According to PET-OMAD-S (machine-learned potential), NbPd2 in Immm has a shear modulus (Hill average) of 81.91 GPa, a Young's modulus (Hill average) of 216.5 GPa, a Poisson's ratio (Hill average) of 0.322, a longitudinal speed of sound in a polycrystal of 5.304 km/s, a transverse speed of sound in a polycrystal of 2.718 km/s and an elastic Debye temperature of 365.4 K. At the r²SCAN level, Zr3Sc in Pm-3m (remark: doubtful) shows an electron-phonon coupling constant λ of 2.089 and an electrons' mean free path at 300 K of 1.434 nm. Experiment gives unstrained BN (cubic, F-43m) a band gap of 6.36 eV (indirect). At the PBE+D3(BJ) level, boron nitride in F-43m, #216 (-1.5% biaxial strain in the (001) plane) shows a calculated band gap of 4.3 eV. According to PBEsol, ZrHfC2 in P-6m2, #187 has a bulk modulus of 243 GPa.